HgCd2S3 [Cmc21], (100) slab, CdS termination above HgS, from the bulk band edges by HSE06 → E_vac − E_CBM 4.77 eV
MgCrO4 (magnesium chromate) [C2/m], (001) slab, 2 O termination above Mg, from the bulk band edges by r²SCAN → E_vac − E_CBM 5.05 eV
ZnAl4O7 [C2/c], (110) slab, O termination above Al, from the bulk band edges by r²SCAN → E_vac − E_CBM 2.52 eV
GaAl3As4 [P-43m], (100) slab, Ga (out of GaAl) termination above 2 As, from the bulk band edges by HSE06 → E_vac − E_CBM 3.50 eV
AlF3 (aluminum trifluoride) [Cmcm], (110) slab, a half-occupied layer of Al2F2 termination above 4 F, from the bulk band edges by r²SCAN → E_vac − E_CBM 2.82 eV
MgCdTe2 [P-4m2], (100) slab, MgTe termination above CdTe, from the bulk band edges by HSE06 → E_vac − E_CBM 3.62 eV
K2Te3 (potassium tritelluride) [Pnma], (210) slab, KTe termination above Te, from the bulk band edges by r²SCAN+rVV10 → E_vac − E_CBM 3.19 eV
B2AsP [P-4m2], (001) slab, a half-occupied layer of As termination above B, from the bulk band edges by HSE06 → E_vac − E_CBM 3.94 eV
GdO2 [C2/m], (001) slab, O termination above Gd, from the bulk band edges by HSE06 → E_vac − E_CBM 1.01 eV
CsNaMoO4·2H2O [P212121], (001) slab, Na termination above O, from the bulk band edges by HSE06 → E_vac − E_CBM 1.09 eV
Cs2PSe5 [P-1], (001) slab, Se termination above Cs, from the bulk band edges by HSE06 → E_vac − E_CBM 2.39 eV
Ba2VS4 [P21/m], (10-1) slab, Ba termination above S, from the bulk band edges by r²SCAN+rVV10 → E_vac − E_CBM 2.76 eV
Ba3CoNb2O9 (barium cobalt niobate) [P-3m1], (01-12) slab, a half-occupied layer of O termination above BaNbO, from the bulk band edges by HSE06 → E_vac − E_CBM 2.22 eV
BaAl2O(BO3)2 [R32], (10-14) slab, AlO termination above O, from the bulk band edges by r²SCAN → E_vac − E_CBM 1.21 eV
Mg3NiO4 [Pm-3m], (310) surface, ending in Mg2O2 over MgNiO2, from the bulk band edges by r²SCAN+U → E_vac − E_CBM 1.35 eV
KH2PO2 (potassium hypophosphite) [C2/c], (110) slab, H termination above HPO, from the bulk band edges by HSE06 → E_vac − E_CBM 0.38 eV
clinopyroxene CaZnGe2O6 [C2/c], (010) slab, 2 O termination above Ca, from the bulk band edges by r²SCAN → E_vac − E_CBM 4.06 eV
Ba9La2S12 [C2/m], (13-3) surface, ending in 2 S over Ba9La2S8, from the bulk band edges by HSE06 → E_vac − E_CBM 1.99 eV
mawbyite (PbFe2(AsO4)2(OH)2), (20-1) slab, a half-occupied layer of PbFe2 termination above 2 O, from the bulk band edges by HSE06 → E_vac − E_CBM 4.75 eV
CaScO(BO3) [Pnma], (010) slab, a half-occupied layer of CaScO(BO3) termination above CaScO(BO3), from the bulk band edges by r²SCAN → E_vac − E_CBM 0.59 eV
Ca4SbAsO [I4mm], (110) slab, a half-occupied layer of Ca termination above Ca2SbAsO, from the bulk band edges by r²SCAN → E_vac − E_CBM 1.12 eV
Ta2Co2AlSb [I-42d], (110) surface, ending in Ta2Co2AlSb over Ta2Co2AlSb, from the bulk band edges by r²SCAN → E_vac − E_CBM 3.65 eV
SrRhTeO6 [P312], (10-11) slab, 2 O termination above Rh, from the bulk band edges by HSE06 → E_vac − E_CBM 5.29 eV
PtP2O6 [Pmna], (101) slab, a half-occupied layer of O termination above O and P, from the bulk band edges by r²SCAN → E_vac − E_CBM 5.15 eV
DyCo(CN)6 [P63/mmc], (0001) surface, ending in half a plane of Co over 3 C, from the bulk band edges by HSE06 (remark: 4f levels left out) → E_vac − E_CBM 2.53 eV
V5S8 [C2/m], (11-1) surface, ending in S over S and V, from the bulk band edges by HSE06 → E_vac − E_CBM 5.16 eV
Mg3CdSe4 [P-43m], (100) slab, a half-occupied layer of Mg termination above 2 Se, from the bulk band edges by HSE06 → E_vac − E_CBM 3.11 eV
Gd2HfO5 [Cmcm], (110) slab, 3 O termination above Hf, from the bulk band edges by r²SCAN → E_vac − E_CBM 1.62 eV
Ba8Sb4H2O [I4/mmm], (101) slab, BaO termination above Ba, from the bulk band edges by r²SCAN+rVV10 → E_vac − E_CBM 1.48 eV
Mg3P2 (magnesium phosphide) [Ia-3], (111) slab, 3 Mg termination above 3 Mg and 3 Mg, from the bulk band edges by r²SCAN → E_vac − E_CBM 2.45 eV
CaTiO3 [Cmcm], (001) surface, ending in Ca2O2 over O, from the bulk band edges by r²SCAN → E_vac − E_CBM 1.69 eV
NaCl-type magnesium selenide, (100) slab, MgSe termination above MgSe, from the bulk band edges by r²SCAN → E_vac − E_CBM 2.95 eV